Calculated properties

O$_{4}$SnTi$_{2}$ in #65 | r²SCAN+U+rVV10 (remark: the magnetic order is undecided) | net moment 0.01 μB per atom
MgAlGeN3 in Pna21 | DFT (r2SCAN) | net moment 0.00 μB per atom
LiLuO$_{2}$ in #62 | DFT (r2SCAN) | net moment 0.00 μB per atom
BaGe$_{2}$HgO$_{6}$ in #86 | DFT (r2SCAN) | net moment 0.00 μB per atom